DFT results

Q: What does r²SCAN+rVV10 give for Cs2TlAlAs2 (space group Ibam, #72)?
A: The n(As 4s) per atom summed over filled states is 1.6, the band center ε_4s − E_VBM of occupied As states is -10.15 eV, the n(As 4p) per atom summed over filled states is 4.1 and the band center ε_4p − E_VBM of occupied As states is -2.09 eV.

Task: estimate the r2SCAN meta-GGA result for Ca2Ir4Ge3Sb (space group P-4m2, #115).
Answer: n(Ir 5d) per atom summed over filled states 8.2, E_F-referenced center of mass of the occupied Ir 5d partial DOS -3.05 eV, n(Ge 4s) per atom summed over filled states 1.5, E_F-referenced center of mass of the occupied Ge 4s partial DOS -9.51 eV, n(Ge 4p) per atom summed over filled states 3.0 and E_F-referenced center of mass of the occupied Ge 4p partial DOS -4.14 eV

Task: estimate the r2SCAN meta-GGA result for LiCe5S8 (space group I-4, #82).
Answer: n(Ce 5d) per atom summed over filled states 1.7, n(Ce 4f) per atom summed over filled states 1.2, band center ε_4f − E_VBM of occupied Ce states -0.30 eV, n(S 3p) per atom summed over filled states 4.6 and band center ε_3p − E_VBM of occupied S states -3.16 eV

Q: What does r2SCAN meta-GGA give for Cs2HAsO4·2H2O (space group P21/c, #14)?
A: The n(As 4p) per atom summed over filled states is 1.2, the band center ε_4p − E_VBM of occupied As states is -3.88 eV, the n(O 2p) per atom summed over filled states is 5.0 and the band center ε_2p − E_VBM of occupied O states is -2.14 eV.

Q: What does r2SCAN meta-GGA give for BaZnSn4 (space group Cmcm, #63)?
A: The n(Sn 5p) per atom summed over filled states is 2.9 and the E_F-referenced center of mass of the occupied Sn 5p partial DOS is -2.54 eV.

Task: estimate the r²SCAN+rVV10 result for La6Ge2PTe3 (space group C2/m, #12).
Answer: n(La 5d) per atom summed over filled states 2.0, n(La 4f) per atom summed over filled states 0.2, E_F-referenced center of mass of the occupied La 4f partial DOS -1.86 eV, n(Ge 4s) per atom summed over filled states 1.4, E_F-referenced center of mass of the occupied Ge 4s partial DOS -7.52 eV and n(Ge 4p) per atom summed over filled states 3.1

Task: estimate the r2SCAN meta-GGA result for TlO(OH) (space group Pmn21, #31).
Answer: n(H 1s) per atom summed over filled states 0.3 and band center ε_1s − E_VBM of occupied H states -5.38 eV

Task: estimate the r2SCAN meta-GGA result for LiAgPdF5 (space group C2/c, #15).
Answer: n(Ag 4d) per atom summed over filled states 9.9, band center ε_4d − E_VBM of occupied Ag states -1.05 eV, n(Pd 4d) per atom summed over filled states 7.9, band center ε_4d − E_VBM of occupied Pd states -3.22 eV, n(F 2p) per atom summed over filled states 5.6 and band center ε_2p − E_VBM of occupied F states -4.38 eV

Task: estimate the r²SCAN+U result for Ba2CeFeO6 (space group Fm-3m).
Answer: n(Fe 3d) per atom summed over filled states 5.6, E_F-referenced center of mass of the occupied Fe 3d partial DOS -5.99 eV, n(O 2p) per atom summed over filled states 5.0 and E_F-referenced center of mass of the occupied O 2p partial DOS -2.42 eV

Q: What does r²SCAN+rVV10 give for ammonium heptafluoroprotactinate(V) ((NH4)2PaF7) (space group P21/c, #14)?
A: The n(N 2p) per atom summed over filled states is 4.2, the band center ε_2p − E_VBM of occupied N states is -5.25 eV, the n(H 1s) per atom summed over filled states is 0.4, the band center ε_1s − E_VBM of occupied H states is -5.33 eV, the n(Pa 6d) per atom summed over filled states is 1.3 and the band center ε_6d − E_VBM of occupied Pa states is -2.73 eV.

Task: estimate the r2SCAN meta-GGA result for LaAu2Ga3 (space group C2/m, #12).
Answer: n(Ga 4s) per atom summed over filled states 1.2, E_F-referenced center of mass of the occupied Ga 4s partial DOS -6.40 eV, n(Ga 4p) per atom summed over filled states 2.1 and E_F-referenced center of mass of the occupied Ga 4p partial DOS -3.38 eV

Q: What does r2SCAN meta-GGA give for Ag6In3Ga2 (space group P-1)?
A: The n(Ag 4d) per atom summed over filled states is 9.8, the E_F-referenced center of mass of the occupied Ag 4d partial DOS is -5.23 eV, the n(In 5s) per atom summed over filled states is 1.3, the E_F-referenced center of mass of the occupied In 5s partial DOS is -5.40 eV, the n(In 5p) per atom summed over filled states is 2.1 and the E_F-referenced center of mass of the occupied In 5p partial DOS is -3.38 eV.

Q: What does r²SCAN+rVV10 give for PbBi6S10 (space group R-3m)?
A: The n(Pb 6s) per atom summed over filled states is 1.9, the band center ε_6s − E_VBM of occupied Pb states is -6.96 eV, the n(Pb 6p) per atom summed over filled states is 1.6, the n(Bi 6s) per atom summed over filled states is 2.0, the band center ε_6s − E_VBM of occupied Bi states is -10.12 eV and the n(Bi 6p) per atom summed over filled states is 2.2.

Task: estimate the r²SCAN+rVV10 result for Nb2WSe6 (space group C2/m, #12).
Answer: n(Nb 4d) per atom summed over filled states 4.1, n(W 5d) per atom summed over filled states 5.0, E_F-referenced center of mass of the occupied W 5d partial DOS -2.90 eV, n(Se 4p) per atom summed over filled states 4.3 and E_F-referenced center of mass of the occupied Se 4p partial DOS -3.26 eV

Q: What does r2SCAN meta-GGA give for La3IrAg2 (space group Cmmm, #65)?
A: The n(Ag 4d) per atom summed over filled states is 9.7 and the E_F-referenced center of mass of the occupied Ag 4d partial DOS is -5.13 eV.

Q: What does r²SCAN+rVV10 give for Tl2Pb3I8 (space group C2/m)?
A: The n(I 5p) per atom summed over filled states is 5.3 and the band center ε_5p − E_VBM of occupied I states is -1.52 eV.

Task: estimate the r2SCAN meta-GGA result for AgAu4Ga (space group Imma).
Answer: n(Ag 4d) per atom summed over filled states 9.9, E_F-referenced center of mass of the occupied Ag 4d partial DOS -4.54 eV, n(Au 5d) per atom summed over filled states 9.7, E_F-referenced center of mass of the occupied Au 5d partial DOS -4.60 eV, n(Ga 4s) per atom summed over filled states 1.4 and E_F-referenced center of mass of the occupied Ga 4s partial DOS -6.61 eV

Q: What does r2SCAN meta-GGA give for Y5InGe2 (space group I4/mcm, #140)?
A: The n(Ge 4s) per atom summed over filled states is 1.4, the E_F-referenced center of mass of the occupied Ge 4s partial DOS is -8.55 eV, the n(Ge 4p) per atom summed over filled states is 3.2 and the E_F-referenced center of mass of the occupied Ge 4p partial DOS is -2.34 eV.

Q: What does r²SCAN+U give for TlCuPuBr5 (space group C2/c, #15)?
A: The n(Tl 6s) per atom summed over filled states is 2.0, the band center ε_6s − E_VBM of occupied Tl states is -4.64 eV, the n(Tl 6p) per atom summed over filled states is 0.7, the n(Cu 3d) per atom summed over filled states is 9.9, the band center ε_3d − E_VBM of occupied Cu states is -0.46 eV and the n(Pu 6d) per atom summed over filled states is 1.8.

Task: estimate the r2SCAN meta-GGA result for MgRuF6 (space group R-3, #148).
Answer: n(Ru 4d) per atom summed over filled states 5.5, band center ε_4d − E_VBM of occupied Ru states -4.05 eV, n(F 2p) per atom summed over filled states 5.6 and band center ε_2p − E_VBM of occupied F states -4.88 eV

Task: estimate the r2SCAN meta-GGA result for Sr8Ru3N8 (space group C2/m, #12).
Answer: n(Ru 4d) per atom summed over filled states 6.6, E_F-referenced center of mass of the occupied Ru 4d partial DOS -3.81 eV, n(N 2p) per atom summed over filled states 4.4 and E_F-referenced center of mass of the occupied N 2p partial DOS -3.86 eV

Task: estimate the r2SCAN meta-GGA result for La2PdCu4Ge3 (space group P-4m2).
Answer: n(Cu 3d) per atom summed over filled states 9.7, E_F-referenced center of mass of the occupied Cu 3d partial DOS -3.21 eV, n(Ge 4s) per atom summed over filled states 1.5, E_F-referenced center of mass of the occupied Ge 4s partial DOS -8.69 eV, n(Ge 4p) per atom summed over filled states 3.2 and E_F-referenced center of mass of the occupied Ge 4p partial DOS -2.81 eV

Q: What does r2SCAN meta-GGA give for BaY2TiN4 (space group Cmcm, #63)?
A: The n(N 2p) per atom summed over filled states is 4.3 and the band center ε_2p − E_VBM of occupied N states is -1.70 eV.

Task: estimate the r2SCAN meta-GGA result for Ti2InS (space group R3m).
Answer: n(Ti 3d) per atom summed over filled states 3.1, E_F-referenced center of mass of the occupied Ti 3d partial DOS -2.21 eV, n(In 5s) per atom summed over filled states 1.2, E_F-referenced center of mass of the occupied In 5s partial DOS -5.58 eV, n(In 5p) per atom summed over filled states 2.3 and E_F-referenced center of mass of the occupied In 5p partial DOS -2.71 eV